4H-germanium carbide, +2% biaxial (0001) strain at constant perpendicular cell length by HSE06 => calculated band-gap energy 2.98 eV